Computed values

Ni4Cu20Be22PbSn (Amm2) / DFT (r2SCAN) / D_calc 6.68 g/cc / formation energy with respect to competing phases 31 meV atom⁻¹ / cohesion energy 4.01 eV per atom / DOS(E_F) 0.29 per eV per atom
Sc2AgKO4 (P-3m1), (01-13) facet / r2SCAN+rVV10 / surface formation energy 1.0 J m-2
WTa8 (P-31m) / r2SCAN+rVV10 / E_form 0.0 eV per atom
Nb3N (Pnma) / DFT (r2SCAN) / calculated E_g 0.0 eV
TmNaRb2F6 (I4/m) / DFT (r2SCAN) / atomic volume 17 Å³ per atom
IrLi3 (P-6m2) / r2SCAN+rVV10 / magnetic moment 0.0 μB/atom
Ga9Al7O24 (P1) / DFT (r2SCAN) / magnetic moment 0.0 μB/atom
HgHf (P4/nmm) / DFT (r2SCAN) / D_calc 14.36 g/cc / formation energy with respect to competing phases 44 meV atom⁻¹ / cohesion energy 3.49 eV per atom / DOS(E_F) 0.62 per eV per atom